DFT results

* monoclinic MgSc$_5$Se$_6$(010) slab in C2/m, No. 12, 17.2 Å film: PBEsol E$_{vac}$ − E$_F$ 3.2 eV
* orthorhombic BPd$_2$(001) slab in Pnnm, No. 58, 7.8 Å film: HSE06 E$_{vac}$ − E$_F$ 5.0 eV
* monoclinic Ag$_3$Au$_2$(001) slab in C2/m, No. 12, 9.1 Å film: r2SCAN E$_{vac}$ − E$_F$ 4.3 eV
* Pt5Ag in P4/mmm, (110) surface, 3.9 Å film: r2SCAN E$_{vac}$ − E$_F$ 5.6 eV
* monoclinic AuBi$_4$Pd(010) slab in P2$_1$/c, No. 14, 10.2 Å film: HSE06 E$_{vac}$ − E$_F$ 4.1 eV
* Au$_3$Rh$_2$Y$_3$, slab cut parallel to the (10-10) plane, about 12 Å thick (on the ordered crystal's own axes), with Co for the outermost Rh: HSE06 E$_{vac}$ − E$_F$ 3.3 eV
* tetragonal GaIn$_2$SeTe$_2$(100) slab in I4mm, No. 107, 4.2 Å film: LDA E$_{vac}$ − E$_F$ 5.0 eV
* rhombohedral Rh$_4$Sc$_2$SnZn(10-10) slab in R-3m, No. 166, 3.8 Å film: PBEsol E$_{vac}$ − E$_F$ 3.9 eV